amorphous InGaZnO4 cooled from the melt at 270 K/ps, O atom (bonded to 3 Ga and 1 Zn; to 2 Ga and 1 Zn without the defect; 3.66 Å from the defect) at interstitial H (charge -1; as a hydroxyl; nearest metals Zn at 2.3 Å, In at 2.5 Å, In at 2.6 Å, In at 2.7 Å and In at 2.9 Å) by HSE06 on r2SCAN geometries (remark: such values missed their lab check; a learned potential made the glass; metals trap two of the electrons, and in HSE06 such forms are almost never as stable as charge +1) → ¹⁷O NMR quadrupolar coupling parameter C_Q 2.72 MHz